DFT results

formula & space group & system & theory & remark & result \\
\hline
Ce2PdIn8 & P4/mmm, No. 123 & uniaxial [100] strain of -3% & PBEsol & - & largest spin moment on one atom 0.485 μB; energy relative to the unstrained cell 7.441 meV/atom; uniaxial stress, positive in tension -3.188 GPa \\
BaCuSnF6 & C2 & - & HSE06 & - & largest spin moment on one atom 0.820 μB; median energy of the optical transitions 11.89 eV \\
CaCu3SiGe3O12 & R-3 & - & PBEsol+SOC & - & largest spin moment on one atom 0.594 μB; largest orbital moment on one atom, in size 0.056 μB \\
BaCeCo2O6 & P4/mmm, No. 123 & under 4 GPa pressure & HSE06 & doubtful & largest spin moment on one atom 0.002 μB \\
Li2EuGeS4 & I-42m, No. 121 & +1.5% biaxial strain in (100), no Poisson relaxation & HSE06 & - & largest spin moment on one atom 6.718 μB \\
BaCoSeSO8 & Cm, No. 8 & up-up-down spin configuration & PBEsol & - & largest spin moment on one atom 2.582 μB \\
Ca2RuBiO6 & C2/m, No. 12 & - & LAK & - & largest spin moment on one atom 2.209 μB \\
HfTa2TiO8 & P2/m, No. 10 & under 2.5 GPa pressure & HSE06 & - & largest spin moment on one atom 0.910 μB \\